Q: What does r2SCAN meta-GGA give for Zr<sub>3</sub>IrRhAuZn<sub>3</sub> (P3, #143)?
A: The cell parameter a is 7.277 Å and the c-axis length is 3.389 Å.

Q: What does GGA-PBEsol give for Co2AgAl4 (R-3m) (remark: without LO-TO splitting)?
A: The top zone-centre optical mode is 364 1/cm.